DFT results

| crystal | symmetry | method | result |
|---|---|---|---|
| K2HgGeS4 | I-42m | the study of doping limits (r2SCAN+rVV10, against HSE06's band edges) | n-type doping limit (E_CBM − EF) 1.27 eV |
| ThPdAl | P-62m, #189 | DFT-LDA | cell volume per atom 20.3 Å³/atom |
| L10 MnGa | P4/mmm | r2SCAN meta-GGA | heat of formation -0.23 eV atom⁻¹ |
| BaSrLuBiO6 | Pc, #7 | derived from HSE06, and from the study of self-trapping (r2SCAN, with the carrier's self-interaction removed), with any spin-orbit correction | calculated band gap (including any spin-orbit correction) minus the self-trapped hole level depth 2.19 eV |